Simulation summary

NO on clean Ti(0001) (undissociated, 0.84 molecules/nm²) was studied in r2SCAN+rVV10 (remark: the slab's magnetism is unchecked; the slab's magnetism is probably much exaggerated; at best metastable, as a reacted form is lower in r2SCAN+rVV10), where its surface deformation energy equals 0.25 eV, its adsorbate strain energy (distortion/interaction analysis) equals 2.17 eV, its interaction energy between the deformed adsorbate and the deformed surface equals -8.28 eV, its nonlocal correlation contribution to the adsorption energy (dispersion) equals -0.18 eV, its change in vibrational zero-point energy (ZPE) due to adsorption equals 0.04 eV and its highest harmonic vibrational frequency of the adsorbate equals 898 cm⁻¹.
Within transition-state theory on r2SCAN+rVV10, the reaction [C2H3O2]* + WCl5 → Cl* + [C2H3O2]WCl4* at a full inhibitor layer of acetic acid (bound by AcOH + OH* → C2H3O2* + H2O; 5.4 per nm²) on amorphous Al2O3 with 7.2 OH per nm² (1.11 nm² cell, gas at 10 Pa) (remark: not checked against measurements; from a constrained structure, not a true saddle; one patch of a glass that a learned potential made; other bonds change too; the reference layer relaxed to a lower form; the slab has a lower form; with estimated vibrations) is found to have a log10 of the reverse rate constant in s⁻¹ at 400 °C of 2.8.
Within r²SCAN, an O atom (bonded to 3 In at 2.07 to 2.16 Å) in amorphous indium gallium zinc oxide with an atomic ratio of In:Ga:Zn = 10:1:1 (defect-free quenched configuration #2) (remark: such values missed their lab check; a learned potential made the glass) is found to have a C_Q(¹⁷O) of 5.32 MHz and an EFG asymmetry parameter η of 0.55.
Within r²SCAN, a Zn atom (neighbours O at 1.88, 1.93 and 2.16 Å; H at 1.67 Å; nearest metal In at 3.00 Å; 1.67 Å from the defect) at interstitial H (charge -1; as H on metal; nearest metals Zn at 1.7 Å, Zn at 1.9 Å, In at 2.2 Å, Zn at 2.7 Å and Ga at 3.5 Å) in amorphous indium gallium zinc oxide with an atomic ratio of In:Ga:Zn = 1:1:2 (remark: such values missed their lab check; a learned potential made the glass; usually not the lowest form at this charge) is found to have a ⁶⁷Zn quadrupole coupling constant (C_Q) of 30.7 MHz and an EFG asymmetry parameter η of 0.41.
The reaction O-SnBr3* + H2O → O-SnBr2(OH)* + HBr (co-reactant's ligand exchange; following O-H* + SnBr4 → O-SnBr3* + HBr; the grafted Sn is bonded to two O of the surface) on amorphous InGaZnO4 with 6.9 OH groups per square nanometer (periodic surface cell, 1.16 nm²) was studied in transition-state theory on r2SCAN+rVV10 (remark: this method missed its lab check on barriers; a lower path may exist; one patch of a glass that a learned potential made; the barrier may be largely the molecule's release from another site; the products lie above the transition state; the saddle may be that of another motion), where its base-10 logarithm of the rate constant (s⁻¹) at 400 °C, with the adsorbed state as the initial state equals 2.0.
Within rev-vdW-DF2, CH3NC* → CH3N* + C* on the Si-terminated C49-TiSi2(021) surface (a < c < b) is found to have a stretched C-N bond length in the TS geometry (bond breaking) of 1.91 Å, a transition-state imaginary-mode wavenumber with immobile slab atoms, sign dropped of 406 cm⁻¹, a net adsorbate charge at the transition state from Bader analysis of -2.68 e and an E_ZPE(TS) − E_ZPE(IS) of -0.06 eV.
The reaction Ta(NtBu)(NMe2)3 → Ta(NtBu)(NMe2)2* + NMe2* (Ta(NtBu)(NMe2)3 = (tert-butylimido)tris(dimethylamido)tantalum) on bare W(110) (1.13 nm² cell) was studied in RPBE//r2SCAN+rVV10 (remark: not checked against measurements), where its ΔE_rxn (separated reactants → adsorbed products) equals -0.79 eV.
Within scalar-relativistic r2SCAN, an isolated system of one neutral krypton atom and one neutral lead atom (lowest-energy electronic state found) is found to have an ε_HOMO(R = 1.4 Å) of -3.57 eV, an ε_HOMO(R = 1.5 Å) of -3.56 eV, an ε_HOMO(R = 1.6 Å) of -3.54 eV, an ε_HOMO(R = 1.8 Å) of -3.54 eV, an ε_HOMO(R = 2 Å) of -3.59 eV and an ε_HOMO(R = 2.2 Å) of -3.67 eV.
Within RPBE//rev-vdW-DF2, dissociation of adsorbed CH3CH2CH2CH2 into CH3CH2CH2CH* and H* on Si-terminated t-WSi2(112) (tetragonal) (remark: not checked against measurements) is found to have a reaction energy E_rxn, non-interacting separate adsorbates of 0.45 eV.
Within r2SCAN+rVV10, wurtzite Al0.83Sc0.17N with Y on 16.7% of the cation sites (stress-free, one quasi-random Al32Sc8Y8N48 cell, single domain) (remark: not checked against measurements) is found to have an elastic modulus C11 of 276 GPa, an elastic modulus C12 of 145 GPa, an elastic modulus C13 of 126 GPa, an elastic modulus C33 of 224 GPa and an elastic modulus C44 of 89 GPa.
Within r2SCAN+rVV10, AlEt3 adsorbed on bare TiN(111), ending in Ti (coverage 1.08 per nm², intact) (remark: the program warned about an electronic state; the slab's magnetism is unchecked; the slab's magnetism is probably much exaggerated; at best metastable, as a reacted form is lower in r2SCAN+rVV10) is found to have a net Bader charge of the adsorbate of -2.09 e, an adsorbate-induced work-function shift, Δφ of -0.66 eV and an absolute Hirshfeld spin moment of the adsorbate of 0.17 Bohr magnetons.
Within r2SCAN with semicore states, an O atom (bonded to 1 Ga and 3 Zn at 1.88 to 2.10 Å) in amorphous In-Ga-Zn oxide (In:Ga:Zn = 1:3:2) (defect-free, quenched sample 5) (remark: such values missed their lab check; a learned potential made the glass) is found to have a C_Q(¹⁷O) of 2.79 MHz.
Within rev-vdW-DF2, the band of the N-H stretch of hydrogen-bonded NH bonded to two Si (one mode per cell) at the reacting site after the step N-H* + SiMe3(NMe2) → N-SiMe2(NMe2)* + CH4 on β-Si3N4(0001) with 6.0 NH2 and 6.0 NH per nm² (1.5 nm² cell) (remark: the product may have lower forms) is found to have an average length of the stretching bonds of 1.035 Å.
Within PBE0-D3(BJ)//ωB97X-D3(BJ), the gas-phase dissociation BMe(OtBu) → B(OtBu) + CH3 (remark: not checked against measurements) is found to have a bond dissociation energy at 0 K of 2.56 eV.
an isolated system of one neutral zinc atom and one neutral iodine atom (lowest-lying state found, classical elastic scattering, repulsive part of the interaction, vs. relative kinetic energy) was studied in scalar-relativistic Hartree-Fock (remark: not checked against measurements), where its elastic momentum-transfer cross section Q_m at 100 eV equals 4.56 Å², its elastic momentum-transfer cross section Q_m at 300 eV equals 2.90 Å², its elastic momentum-transfer cross section Q_m at 1000 eV equals 1.63 Å² and its elastic momentum-transfer cross section Q_m at 3000 eV equals 0.850 Å².
Within ωB97X-D3(BJ), gaseous AsH2(OMe)⁺ (doublet, cation of: methoxyarsine) is found to have an energy of zero-point vibrations of 1.581 eV, a lowest harmonic vibrational frequency of 104 cm⁻¹ and a highest harmonic frequency ω_max of 3203 cm⁻¹.
a free-standing rutile (P42/mnm) TiO2(001) slab with 5 cation layers (clean slab) was studied in r2SCAN+rVV10 (remark: not checked against measurements; the k-mesh can miss a band edge), where its ionisation potential averaged over the two faces equals 6.14 eV, its χ (mean of both faces) equals 3.91 eV and its calculated VBM–CBM gap (counting any surface states) equals 2.23 eV.
Within HSE06 (partly with r2SCAN force constants) + T-matrix and Boltzmann transport, Sn-site Ni in tetragonal rutile SnO2 (neutral defects, 1 × 10²⁰ cm⁻³, directionally averaged) (remark: the same calculation in r2SCAN missed its lab check) is found to have a reduction in lattice thermal conductivity at 300 K of 16 % and an excess thermal resistivity at 300 K of 4.1 m K/kW.
Within rev-vdW-DF2, an ordered monolayer of the amine C12H27N (R-NH2 → RNH2*, R = dodecyl) on bare monoclinic WO3(001) (remark: not checked against measurements; a small difference, which magnifies errors) is found to have an energy change per molecule added on taking the packing density from 1.84 to 3.69 per nm² (negative if energy is released) of -2.5 eV.
splitting of HCOOH* into HCO* and OH* on the (110) face of molybdenum with preadsorbed fluorine at 10.7 × 10¹⁴ cm⁻² (cell cross-section 1.12 nm^2) was studied in optB88-vdW//rev-vdW-DF2 (remark: the same calculation in rev-vdW-DF2 missed its lab check on clean surfaces' barriers; the layer rearranges into a higher form than its reference, and a lower one may exist; the layer has a lower arrangement that the search missed; the barrier may be too high, as the path starts above the reactants' lowest state), where its E_a from the adsorbed reactant equals 0.49 eV and its reverse reaction barrier with respect to separately adsorbed products equals 2.01 eV.
the gas-phase dissociative electron attachment e⁻ + P(OEt) → P⁻ + OEt was studied in CCSD(T)//ωB97X-D3(BJ) (remark: not checked against measurements; a structure keeps a stray imaginary mode), where its thermochemical threshold E_th(0 K) equals 2.53 eV.
Within CCSD(T)//ωB97X-D3(BJ), the Br-loss channel forming SbF⁻ in DEA to gaseous SbFBr (remark: not checked against measurements) is found to have a thermochemical threshold E_th(0 K) of 1.44 eV.
Within r2SCAN+rVV10, tetragonal P42/nmc Hf0.5Zr0.5O2 with Si substituting 18.8% of the cations (fully relaxed, single Hf13Zr13Si6O64 SQS) (remark: not checked against measurements; the tetragonal cell is distorted, and is tetragonal only on average; the cell is held, and may deform if free) is found to have a mean optical dielectric constant of 4.58.
α-Ta5Si3 (space group I4/mcm) (DFT-r2SCAN optimised crystal structure) was studied in HSE06 + Boltzmann transport with a constant mean free path (remark: the same calculation in r2SCAN missed its lab check), where its single-band carrier concentration at 295 K from the absolute value of the mean R_H equals 1.36 ×10²² cm⁻³ and its Hall mobility per nm of mean free path at 295 K equals 2.65 cm²/Vs.